Computed values

crystal  space group  functional  energy relative to the MoSi₂-type phase [meV/atom]
tungsten disilicide  P6/mmm  DFT-PBEsol  693.5